Within AM05, V_Sr⁰ (6-fold site) in Sr4HfO6 [R-3c, rhombohedral] (44-atom supercell, referenced to the pure elements) (remark: doubtful: it includes the strain energy of another functional's geometry) is found to have an E_f of 6.35 eV.